Q: What does PBEsol ΔSCF on r²SCAN+rVV10 geometries give for a surface Si atom (bonded to 3 Si, and to N of the adsorbate; 1.4 Å below the adsorbate-free surface's top heavy atom) beside reacted Sn(NMe2)4 (split into C6H18FN3Sn (with F from the slab, with no bond to the surface) and C2H6N (on Si)) on 2×1-reconstructed Si(100) slab with both atoms of every dimer singly F-terminated (coverage 0.85 per nm²) (remark: its lab check passed, but had no case like this; other products may be lower)?
A: The core-level Si 2p3/2 binding energy (from the vacuum level of the adsorbate-free surface, calibrated to one measured line) is 105.99 eV and the core-level Si 2p3/2 binding-energy shift (relative to the substrate's own line) is 0.36 eV.